Formula & System & Method & Remark & 0 K thermochemical threshold energy [eV] \\
\hline
gas-phase dissociative electron attachment e⁻ + TaCl5(NMe3) → TaCl5⁻ + NMe3 & - & B2GP-PLYP-D3(BJ)//ωB97X-D3(BJ) & not checked against measurements & -1.25 \\
dissociative ionization of gaseous SiOF(OH) into SiO(OH) + F⁺ + 2 e⁻ by electron impact & - & CCSD(T)//ωB97X-D3(BJ) & not checked against measurements & 23.68 \\
gas-phase dissociative electron attachment e⁻ + CF3CF2CH3 → CF3CF2CH2⁻ (much stretched) + H & parent molecule: 1,1,1,2,2-pentafluoropropane & CCSD(T)//ωB97X-D3(BJ) & not checked against measurements & 2.75 \\
gas-phase dissociative electron attachment e⁻ + BEt2Cl → BEt2 + Cl⁻ & - & CCSD(T)//ωB97X-D3(BJ) & not checked against measurements & 1.83 \\
the gas-phase dissociative electron attachment e⁻ + GaOI → GaO + I⁻ & - & CCSD(T)//ωB97X-D3(BJ) & not checked against measurements & -0.37 \\
the gas-phase dissociative ionization e⁻ + TiF4(OMe2) → TiF3(OMe2) + F⁺ + 2 e⁻ & - & PBE0-D3(BJ)//ωB97X-D3(BJ) & not checked against measurements & 22.75 \\
the gas-phase dissociative electron attachment e⁻ + MnBr(CO)4 → MnBr(CO)3⁻ + CO & - & PBE0-D3(BJ)//ωB97X-D3(BJ) & not checked against measurements; the double hybrid and the other functionals disagree & -1.07 \\
dissociative attachment process e + RuF(CO)4 → F⁻ + Ru(CO)4 in the gas phase & - & PBE0-D3(BJ)//ωB97X-D3(BJ) & not checked against measurements & 0.17 \\
the gas-phase dissociative ionization e⁻ + Sn(iPr)(NMe2)3 → Sn(NMe2)3⁺ + iPr + 2 e⁻ & - & B2GP-PLYP-D3(BJ)//ωB97X-D3(BJ) & not checked against measurements & 8.55 \\
the gas-phase dissociative electron attachment e⁻ + SbH2(NMe2) → SbH(NMe2) + H⁻ & - & B2GP-PLYP-D3(BJ)//ωB97X-D3(BJ) & not checked against measurements & 2.04 \\
gas-phase ion-pair formation e⁻ + Se(iPr)Cl → Se(iPr)⁺ + Cl⁻ + e⁻ & - & r2SCAN-D4//ωB97X-D3(BJ) & not checked against measurements & 7.62 \\
H⁻ + RuHCl2⁺ ion-pair channel of gas-phase RuH2Cl2 under electron impact & - & CCSD(T)//ωB97X-D3(BJ) & not checked against measurements & 11.45 \\
the gas-phase dissociative electron attachment e⁻ + TiMeCl → TiMe⁻ + Cl & - & CCSD(T)//ωB97X-D3(BJ) & not checked against measurements & 4.18 \\
dissociative attachment process e + SiCl3(NH3) → Cl⁻ + SiCl2(NH3) in the gas phase & - & PBE0-D3(BJ)//ωB97X-D3(BJ) & not checked against measurements & -1.11 \\
NbF⁻ formation by electron attachment to gas-phase NbF2 with loss of a neutral fluorine atom & - & CCSD(T)//ωB97X-D3(BJ) & not checked against measurements; a ground state's spin is unsure & 5.67 \\
the gas-phase dissociative ionization e⁻ + PdCp(NH2) → Pd(NH2) + Cp⁺ + 2 e⁻ & - & B2GP-PLYP-D3(BJ)//ωB97X-D3(BJ) & not checked against measurements & 10.79 \\